Computed values

monoclinic MoReS4 in C2/m, atomically thin sheet, 1 layer / PBE+D3(BJ) / work function 4.47 eV
orthorhombic TiRe in Cmmm, (010) surface plane, 9.1 Å film / DFT-PBE / work function 4.77 eV
tetragonal NbGe2 in I4/mmm, (001) surface plane, 4.2 Å film / DFT-PBE / work function 4.32 eV
TiMoN2 in P-3m1, (10-10) surface, 4.9 Å film / DFT (LDA) / work function 4.61 eV
NbPt2 in Immm, (010) surface, 5.9 Å film / DFT-PBE / work function 4.21 eV
B27 TiSi, (010) surface plane, 9.1 Å film / DFT-PBE / work function 3.87 eV
orthorhombic Pd5PtGe3 in Amm2, (010) surface plane, 11.5 Å film / DFT-PBE / work function 4.50 eV
cubic MoRu2Al in Fm-3m, (110) surface plane, 4.3 Å film / DFT-PBEsol / work function 4.77 eV
tetragonal SnSi2 in I4/mmm, (110) surface plane, 9.4 Å film / PW91+SOC / work function 4.31 eV
hexagonal BaPtSb in P-6m2, (11-20) surface plane, 11.3 Å film / DFT-PBE / work function 3.50 eV
trigonal TaMoN2 in P-3m1, (10-10) surface plane, 7.5 Å film / DFT-PBEsol / work function 4.47 eV
NbCd3, slab model of the (111) surface, about 12 Å thick, with Pb for the outermost Cd / DFT-PBEsol / work function 3.97 eV